SiOCl⁻ formation by electron attachment to gas-phase SiOClBr with loss of a neutral bromine atom | ωB97M-V//ωB97X-D3(BJ) (remark: not checked against measurements) | thermochemical reaction threshold ΔE(0 K) 0.33 eV
beta-Si$_{3}$N$_{4}$ (space group No. 176), interstitial magnesium | HSE06 (remark: a lower state may be missing; this method missed its lab check on levels) | zero-phonon line energy E$_{ZPL}$ for capture of a hole by the defect with charge +1 4.17 eV | E$_{rel}$ (h⁺ capture at q = +1) 0.82 eV | mean energy of the phonons coupled to hole capture by a centre of charge +1 75 meV | lower bound on the HR factor for hole capture at charge +1 10.9 | classical hole capture barrier from the configuration coordinate diagram (initial charge +1) 3.46 eV | PL band maximum ħω_max for radiative capture of a VBM hole in charge state +1 3.36 eV
the gas-phase ion-pair formation e⁻ + Te(SiMe3)Cl → TeCl⁻ + SiMe3⁺ + e⁻ | CCSD(T)//ωB97X-D3(BJ) (remark: not checked against measurements) | thermochemical reaction threshold ΔE(0 K) 6.77 eV
corundum (Al$_{2}$O$_{3}$), substitutional selenium impurity at the oxygen site, charge 0, atom: O with 4 Al at 1.77 to 2.06 Å, 3.9 Å from the defect | PBEsol ΔSCF on r2SCAN geometries (remark: such values missed their lab check) | O 1s core-level binding energy shift from the defect-free crystal 0.38 eV
M-phase (P21/c) HfO$_{2}$ (111) film with 8 layers of metal ions and vacuum on both sides, 4 O replaced by 2 F apiece on each surface per 49 Å² cell | r2SCAN+rVV10 (remark: not checked against measurements) | ECoN in cation layer 1 from the surface (mean of both sides) 6.3 | ECoN in cation layer 2 from the surface (mean of both sides) 6.7 | ECoN in cation layer 3 from the surface (mean of both sides) 6.7 | ECoN in cation layer 4 from the surface (mean of both sides) 6.8
OH-terminated amorphous Ta$_{2}$O$_{5}$ (4.7 OH nm⁻²), reaction C5H13O2Si* + H2O → C5H14O3Si + H* at a full inhibitor layer of trimethoxy(propyl)silane (bound by Si(nPr)(OMe)3 + H* → SiC5H13O2* + CH4O; 1.6 per nm²), surface cell area 1.27 nm², p = 10 Pa | transition-state theory on optB88-vdW//r2SCAN+rVV10 (remark: r2SCAN+rVV10 missed its lab check on layers' densities and losses; one patch of a glass that a learned potential made; other bonds change too; the loss may only thin the layer; the slab has a lower form; with estimated vibrations) | common logarithm of the net per-site reaction rate in s⁻¹ at 150 °C, competition from other reactions ignored -22.4 | common logarithm of the net per-site reaction rate in s⁻¹ at 250 °C, competition from other reactions ignored -18.0 | common logarithm of the net per-site reaction rate in s⁻¹ at 350 °C, competition from other reactions ignored -15.0 | common logarithm of the net per-site reaction rate in s⁻¹ at 450 °C, competition from other reactions ignored -12.8
clean TiN(100) slab, surface Ti atom (bonded to 5 N, and to N of the adsorbate; 0.1 Å below the adsorbate-free surface's top heavy atom; one of 2 alike) beside the adsorbed product of the step Hf(NMe2)4 → Hf(NMe2)3* + NMe2*, adsorbed at an areal density of 0.86/nm² | r2SCAN+rVV10 (remark: the program warned about the relaxation's electronic state; the product may have lower forms) | Ti-N bond length (min) 2.03 Å | longest Ti-N bond distance 2.22 Å | Ti–N(ads) bond length 2.36 Å
regular Si-Si bond + O near the SiO$_{2}$/Si(001) interface (model 3), z = 1.6 Å into Si, with z = 0 at interface 1 | HISS (remark: one site in one model; one charge is only metastable; the defect moves or rebonds away from this site; the same calculation in HSE06 missed its lab check) | defect level (+2/0) above E$_{V}$ of silicon -0.24 eV
zinc-blende InP (space group F-43m), Ge on In's site, charge +1 | r2SCAN | onsite force constant Φ$_{ii}$ of the germanium atom along any direction 11.1 eV/Å²
gas-phase dissociation GaH3(thf)⁺ → GaH2(thf) + H⁺, thf: tetrahydrofuran | ωB97M-V//ωB97X-D3(BJ) (remark: not checked against measurements) | dissociation energy (T = 0 K) 8.30 eV
the third transition state in the aqueous cleavage of the Si-O bond of SiF3-OB(OH)3⁻ (a cluster model of borosilicate glass) by acid hydrolysis with H3O⁺, 3 further explicit waters, etchant at 1 mol/L, associative path; at this point: H transfer | B3LYP-D4/C-PCM | Si–O_LG distance (LG: leaving group) 1.687 Å | imaginary frequency magnitude 392 1/cm
conversion of surface-bound SiClOC(CH$_{3}$)(CHC(CH$_{3}$)(O)) to surface-bound SiOC(CH$_{3}$)(CHC(CH$_{3}$)(O)) plus one Cl adatom on the silicon-terminated (011) face of MnP-type RhSi (b the shortest axis, c the longest) | optB88-vdW//rev-vdW-DF2 (remark: the same calculation in rev-vdW-DF2 missed its lab check) | activation energy (E$_{a}$) relative to the adsorbed reactant state 0.46 eV
isolated neutral Ni–Bi diatomic system, lowest electronic state found, head-on collision, vs. center-of-mass energy | scalar-relativistic Hartree-Fock (remark: not checked against measurements; lacks spin-orbit coupling, which matters here) | internuclear separation at closest approach for E = 3 eV 2.079 Å | internuclear separation at closest approach for E = 10 eV 1.733 Å | internuclear separation at closest approach for E = 30 eV 1.455 Å | internuclear separation at closest approach for E = 100 eV 1.160 Å | internuclear separation at closest approach for E = 300 eV 0.912 Å
the aqueous equilibrium [Cu(C6H5N3)(H2O)5]²⁺ ⇌ [Cu(C6H4N3)(H2O)4]⁺ + H2O + H⁺, ligand, in any protonation state: benzotriazole | r2SCAN-D4/SMD//B3LYP-D4 with 12 explicit outer waters (remark: the same calculation in ωB97M-V/SMD missed its lab check; the method's mean absolute error on like measurements is 2.6 log units) | pK_a at 25 °C 0.2
cation–anion codoped Pca2₁ ZrO$_{2}$ (La on 3.12% of cation sites, F on 1.56% of anion sites), stress-free, one Zr$_{31}$LaO$_{63}$F SQS, homogeneous ferroelectric reversal, oxygen shifting across the cation planes via the Pbcm phase | r2SCAN (remark: not checked against measurements) | polarization switching barrier 138.3 meV per formula unit | energy of the polarization-reversed state with respect to the starting state, for a fixed dopant arrangement -0.1 meV per formula unit | half the switched polarization along c 67.2 μC/cm²
the reaction Mo(NH3)Cl4* → MoCl4* + NH3* on Mo/N-terminated β-Mo2N(001) | harmonic transition-state theory on r2SCAN+rVV10//rev-vdW-DF2 (remark: the same calculation in rev-vdW-DF2 missed its lab check on barriers; may include the slab's own magnetism; only an estimate, as no saddle converged) | log10(k$_{f}$/s⁻¹) at 200 °C 2.0 | log10(k$_{f}$/s⁻¹) at 300 °C 4.3 | log10(k$_{f}$/s⁻¹) at 400 °C 5.9